Calculated properties

H interstitial in amorphous In-Si-O (In:Si = 5:1), realization no. 2 of the 155-atom cell by HSE06 (remark: a learned potential made the glass; the activation energy is too high, to judge by measurements on In-Ga-Zn oxides) => long-range migration enthalpy E_m from the ground-state site, q = +1 1.31 eV
interstitial H in amorphous In-Ti oxide (In:Ti = 5:1), 155-atom sample no. 6 by r²SCAN (remark: a learned potential made the glass; the activation energy is too high, to judge by measurements on In-Ga-Zn oxides) => long-range migration enthalpy E_m from the ground-state site, q = +1 1.41 eV